Al(CH3CH(CH2)CH3)Br2 adsorbate on Al3Sc(111) with mixed Al/Sc termination / rev-vdW-DF2 (remark: this method missed its lab check on binding energies) / Gibbs adsorption energy within the harmonic approximation at 200 °C and 10 Pa -0.75 eV / Gibbs adsorption energy within the harmonic approximation at 300 °C and 10 Pa -0.47 eV / Gibbs adsorption energy within the harmonic approximation at 400 °C and 10 Pa -0.19 eV
gas-phase formation of Ni(SiH3)Cl and SiH3Cl from NiCl2 and Si2H6 by silylation / transition-state theory with Eckart tunneling on PW6B95-D3(BJ)//ωB97X-D3(BJ) (ωB97X-V for some structures) (remark: not checked against measurements) / common logarithm of the high-pressure limiting rate coefficient in cm³ molecule⁻¹ s⁻¹ at 100 °C -19.1 / common logarithm of the high-pressure limiting rate coefficient in cm³ molecule⁻¹ s⁻¹ at 200 °C -17.9 / common logarithm of the high-pressure limiting rate coefficient in cm³ molecule⁻¹ s⁻¹ at 300 °C -17.1 / common logarithm of the high-pressure limiting rate coefficient in cm³ molecule⁻¹ s⁻¹ at 400 °C -16.4
indium gallium oxide (amorphous, 1 In per 1 Ga), In atom (bonded to 5 O; 3.61 Å from the defect) at an O vacancy holding one H (charge +1; as H on metal; the missing O was bonded to 1 In and 2 Ga; nearest metals Ga at 1.8 Å, Ga at 2.2 Å, In at 2.5 Å, Ga at 2.8 Å and In at 3.6 Å) / LAK on r²SCAN geometries (remark: such values missed their lab check, which had only other elements; a learned potential made the glass) / ¹¹⁵In nuclear quadrupole coupling constant (C_Q) 162 MHz
InP (F-43m) with Si on 3.12% of the In sites (6.1×10²⁰ cm⁻³), periodic array of neutral dopants, at the undoped r2SCAN+rVV10 lattice, no spin-orbit coupling / TASK on r²SCAN geometries (remark: not checked against measurements; the sampled k-points may miss some valleys) / Fermi level referenced to the CBM in the charged, jellium-compensated undoped cell with as many conduction electrons 0.738 eV
methylated amorphous SiO2 (a model of SiOCH), with 2.8 Si-CH3 and 1.4 OH per nm², reaction OH* + Si(nBu)(OH)3 → C4H11O3Si* + H2O (Si(nBu)(OH)3 = butyltrihydroxysilane), 1.45 nm² cell / optB88-vdW//r²SCAN+rVV10 (remark: not checked against measurements; one patch of a glass that a learned potential made; the slab may have a lower form) / reaction energy from the separated reactants to the adsorbed products -1.11 eV / reaction energy including product desorption, relative to the separated reactants -0.78 eV / energy required to desorb the gaseous product 0.33 eV
indium zinc oxide (amorphous, 1 In per 5 Zn), Zn atom (bonded to 5 O; 3.58 Å from the defect) at an O vacancy holding one H (charge +1; as H on metal; the missing O was bonded to 4 Zn; nearest metals Zn at 1.8 Å, Zn at 1.8 Å, Zn at 2.4 Å, Zn at 2.9 Å and Zn at 3.1 Å) / HSE06 on r²SCAN geometries (remark: such values missed their lab check; a learned potential made the glass) / ⁶⁷Zn quadrupolar coupling constant C_Q 19.7 MHz
amorphous In-Ga-Zn oxide (In:Ga:Zn = 1:1:2), In atom (bonded to 5 O; 3.95 Å from the defect) at interstitial H (charge -1; as H on metal; nearest metals Zn at 1.7 Å, Zn at 1.7 Å, Zn at 2.7 Å, In at 2.9 Å and Zn at 3.0 Å) / HSE06 on r²SCAN geometries (remark: such values missed their lab check, which had only other elements; a learned potential made the glass; usually not the lowest form at this charge; the sign means little, as η is near 1) / ¹¹⁵In nuclear quadrupole coupling constant (C_Q) -222 MHz
rupture of the Si–O bond of Si(OSiH3)2(OH)-OSiH3 (a molecular model of SiO2) on attack by acetic acid in water, 3 further explicit waters, etchant at 1 mol/L, associative path / LC-ωPBE-D3(BJ)/SMD//B3LYP-D4 (remark: this method missed its lab check; the change with temperature is unreliable) / log10 of the Eyring rate constant per bond (s⁻¹) at 80 °C and 1 M etchant -0.7
O2 on an unpassivated rutile TiO2(110) surface, coverage 0.87 per nm², intact / r²SCAN+rVV10 / shortest adsorbate–surface O–Ti distance 2.56 Å / largest O-O bond length change upon adsorption -0.001 Å
amorphous oxide with a metal composition of In:Ga:Zn = 4:2:3, In atom (bonded to 6 O; 3.75 Å from the defect) at interstitial H (charge -1; as H on metal; nearest metals Zn at 1.6 Å, In at 1.9 Å, In at 2.4 Å, In at 3.1 Å and In at 3.2 Å) / r²SCAN (remark: not checked against measurements; a learned potential made the glass; usually not the lowest form at this charge; includes a lasting rearrangement of the glass; without the cell's charged background, about 0.2 eV higher per unit of positive charge; with the core hole its sign may differ) / In 1s binding energy shift without final-state effects, relative to the In average in the defect-free film -0.29 eV / initial-state indium 1s core-electron binding energy minus that of the same atom without the defect 0.06 eV
wurtzite Al0.75Sc0.25N alloyed with B at 8.33% of the cation sites, (0001) film at -1% biaxial strain, one quasi-random Al32Sc12B4N48 cell / r²SCAN+rVV10 (remark: not checked against measurements) / a-axis length 3.174 Å / unit-cell parameter c 5.005 Å
hydroxylated monoclinic HfO2(001) surface (7.6 bridging OH/nm²), surface O atom (bonded to 2 Hf, and to Hf of the adsorbate; 0.6 Å below the adsorbate-free surface's top heavy atom; one of 2 alike) beside the adsorbed product of the step O-H* + Hf(NMe2)4 → O-Hf(NMe2)3* + HNMe2, coverage 0.95 per nm² / HSE06 ΔSCF on r²SCAN+rVV10 geometries (remark: its lab check passed, but had no case like this; the product may have lower forms) / O 1s BE (vs. E_vac of the adsorbate-free surface, one-point calibration to experiment) 534.88 eV / O 1s relative binding energy (substrate line set to zero) -0.43 eV